Simulation summary

elementary step Ru(C6H6)* + * → Ru* + C6H6* on Ru(10-11)
functional: harmonic transition-state theory on optB88-vdW//rev-vdW-DF2
remark: the same calculation in rev-vdW-DF2 missed its lab check on barriers; an earlier saddle may be higher
log10 of the forward rate constant in s⁻¹ at 200 °C: 11.4
log10 of the forward rate constant in s⁻¹ at 300 °C: 11.7
log10 of the forward rate constant in s⁻¹ at 400 °C: 11.9
base-10 logarithm of the per-site reverse rate constant in s⁻¹ at 300 °C and unit coverages: 8.5

reaction Mo(cyclo[C(CHCH3)CHCHCHCHCH])(PhEt)* → Mo(PhEt)* + cyclo[C(CHCH3)CHCHCHCHCH]* on Mo(111), PhEt: ethylbenzene
functional: harmonic transition-state theory on RPBE//rev-vdW-DF2
remark: the barrier may be too low, as DFT didn't follow the whole path
log10 of the forward rate constant in s⁻¹ at 200 °C: 8.2
log10 of the forward rate constant in s⁻¹ at 300 °C: 9.0
log10 of the forward rate constant in s⁻¹ at 400 °C: 9.6
base-10 logarithm of the per-site reverse rate constant in s⁻¹ at 300 °C and unit coverages: 2.2